Simulation summary

## gaseous Ti(vinyl)(OMe)3⁻, doublet, anion of: trimethoxo(vinyl)titanium
ωB97X-D3(BJ) results
maximum O–Ti–O valence angle: 121 degrees

## gaseous TiF(OH)3⁻, doublet, anion of: fluorotrihydroxotitanium
ωB97X-D3(BJ) results
maximum O–Ti–O valence angle: 109 degrees